DFT results

r2SCAN run on Zr3RhPd2Al3 (P-62m, hexagonal) finished: heat of formation = -0.84 eV atom⁻¹
PBEsol run on Co2AuIn (P4/mmm, tetragonal) finished: heat of formation = 0.17 eV atom⁻¹
optB86b-vdW run on YAgAu2 (P4/mmm, tetragonal) finished: heat of formation = -0.48 eV atom⁻¹
MS1 run on MgPb4S5 (R-3m, rhombohedral) (remark: doubtful: it includes the strain energy of another functional's geometry) finished: heat of formation = -0.66 eV atom⁻¹
PBEsol+D3(BJ) run on BaAg2Ga2 (I4/mmm, tetragonal) finished: heat of formation = -0.31 eV atom⁻¹
r2SCAN run on KTlBa2Br6 (R3) finished: heat of formation = -2.17 eV atom⁻¹
PBEsol run on YScAu (I4mm, tetragonal) finished: heat of formation = -0.52 eV atom⁻¹
LDA run on Ag6Si (C2/m, monoclinic) (remark: doubtful: it includes the strain energy of another functional's geometry) finished: heat of formation = 0.09 eV atom⁻¹